First-principles data

GGA-PBEsol run on Li2Zn2PN (P-4m2) (remark: doubtful: the cell and its end members may not have kept one structure) finished: energy of mixing from LiZnP and LiZnN in the F-43m structure = 113.7 meV/atom